Simulation summary

Within MACE-MPA-0 (machine-learned potential), SrMg2Y (P4/mmm) is found to have a single-crystal elastic constant C44 of 24.56 GPa and a VRH Poisson's ratio of 0.250.